DFT results

When tantalum replacing ruthenium in RuTi [Pm$\bar{3}$m] (chemical potentials bounded by the elemental phases or spontaneous vacancy formation, competing compounds not considered) is calculated with RPBE on r2SCAN geometries (remark: not checked against measurements), the defect formation energy of dissolved Ta, Ru-rich chemical potentials, bulk Ta reference is 1.85 eV and the defect formation energy of dissolved Ta, Ti-rich chemical potentials, bulk Ta reference is 0.37 eV. We ran HSE06-D3(BJ)//r2SCAN+rVV10 on the etch step (*Si)2(*SiI)SiI + NH3(g) → (*Si)2(*SiI)Si(NH2) + HI(g) (NH3 replacing I) on (2×1)-reconstructed Si(100) surface with each dimer atom capped by a single I (cell area 1.18 nm²) (remark: not checked against measurements; includes the strain of a crowded layer) and found that its binding energy of the reactant to the surface (negative if bound) is -0.16 eV, its E(separated products) − E(separated reactants) is 0.48 eV, its ΔE$_{rxn}$ from isolated reactants to adsorbed products (before desorption) is 0.14 eV and its desorption energy E$_{des}$ of the volatile product is 0.35 eV. We ran r²SCAN on α-phase Ga$_2$O$_3$ (space group R-3c) with 6.25% of the Ga atoms replaced by Ta (2.6×10²¹ cm⁻³) (periodic dopants in charge state q = 0, undoped lattice parameters from r2SCAN, w/o SOC) (remark: not checked against measurements; dopant states pin the Fermi level, so the carrier count is an estimate) and found that its Fermi level position above the CBM is 0.926 eV. When a Ga dangling bond (backed by two As and one O) with added NH2 near the interface of Al2O3 on cation-terminated In0.5Ga0.5As(001) (0.4 Å into In$_{0.5}$Ga$_{0.5}$As from interface 1 (cation-terminated top (001) face of In$_{0.5}$Ga$_{0.5}$As, in contact with Al$_2$O$_3$)) is calculated with HISS (remark: one site in one model; shallow levels aren't counted; a lower structure may be missing), the stable charge from the valence band maximum to the conduction band minimum of In$_{0.5}$Ga$_{0.5}$As is 0.00 e. When a silicon-on-hafnium antisite defect complexed with a silicon-on-hafnium antisite defect in HfSiO$_4$ [I4$_1$/amd] (charge -1, spin 1/2, about C1 symmetry, nucleus: Si with 4 O at 1.67 to 2.07 Å, part of the defect and with the most spin) is calculated with DD-PBE0 on HSE06 geometries (remark: this charge is never the stable one), the Voronoi spin population of the atom is 0.579 electrons. When the reaction NiCp(NO)* → Ni(Cp)* + NO* on Al-terminated NiAl(100) is calculated with harmonic transition-state theory on rev-vdW-DF2 (remark: this method missed its lab check on barriers; an adsorbate's ring lies on the surface, and has nearly left its metal; it probably has a faster way to split; no saddle, as the path falls straight to the products), the log10 of the forward rate coefficient in s⁻¹ at 200 °C is 13.0, the log10 of the forward rate coefficient in s⁻¹ at 300 °C is 12.9 and the log10 of the forward rate coefficient in s⁻¹ at 400 °C is 12.9. When an In atom (with a share of the trapped electrons; neighbours O at 2.11, 2.24, 2.36 and 2.37 Å; nearest metal In at 2.82 Å; 2.71 Å from the defect) at interstitial H (charge -1; as a hydroxyl; nearest metals In at 2.5 Å, In at 2.6 Å, In at 2.7 Å, In at 2.8 Å and In at 2.9 Å) in glassy In$_2$O$_3$ is calculated with r²SCAN (remark: a learned potential made the glass; it may ionize in a larger cell; metals trap two of the electrons, and in HSE06 such forms are almost never as stable as charge +1; includes a lasting rearrangement of the glass), the additional s electron count in the atom's sphere compared with its defect-free value is 0.13. When Ba on Hf's site next to a vacancy of O in monoclinic HfO2 [P21/c] (charge -1, spin 1/2, on the O site with 3 Hf at a mean 2.08 Å, about C1 symmetry, nucleus: O with 3 Hf at 2.06 to 2.17 Å, 3.71 Å from the atom with the most spin) is calculated with HSE, the site-projected net spin of p character (PAW sphere) is 0.004 electrons.